DFT results

| crystal | symmetry | method | remark | energy of mixing ΔE_mix (reference states: WNbV2C3 and WNbCr2C3, both in space group R3m) [meV per atom] |
|---|---|---|---|---|
| WNbVCrC3 | Pm | r²SCAN | doubtful: the cells may be in different spin or electronic states, so their differences needn't come from the stated change | 26.57 |